wurtzite CdSe (space group P63mc), Bi substituting for Cd, 1 in 18; DFT-r2SCAN; lattice constant a: 4.359 Å; lattice constant c: 7.163 Å; change in volume per atom: 2.075 %
YRhAl₄Ge₂ (space group R-3m); DFT-r2SCAN; lattice constant a: 4.096 Å; lattice constant c: 31.60 Å; density: 4.830 g/cm³; mean distance to the nearest neighbour: 2.576 Å; shortest distance between two atoms: 2.504 Å